First-principles data

We ran revPBE on Ge4BiSb3Te10 in Pm (remark: doubtful: it includes the strain energy of another functional's geometry) and found that its mixing energy relative to Ge2Sb2Te5 and Ge2Bi2Te5 in the Cm structure is 1.584 meV/atom.